C18H6F18N2 in No. 2 was studied in r2SCAN+rVV10, where its average atomic basin volume of carbon from Bader analysis equals 7.0 Å^3, its average atomic basin volume of hydrogen from Bader analysis equals 6.0 Å^3, its average atomic basin volume of nitrogen from Bader analysis equals 15.3 Å^3 and its average atomic basin volume of fluorine from Bader analysis equals 14.2 Å^3.
FeIr2Pt in No. 119 was studied in DFT (r2SCAN), where its magnitude of the Fe spin magnetic moment with spin-orbit coupling equals 3.32 μ_B, its magnitude of the Ir spin magnetic moment with spin-orbit coupling equals 0.17 μ_B, its magnitude of the Pt spin magnetic moment with spin-orbit coupling equals 0.17 μ_B and its net spin magnetic moment including spin–orbit interaction equals 3.71 μB per formula unit.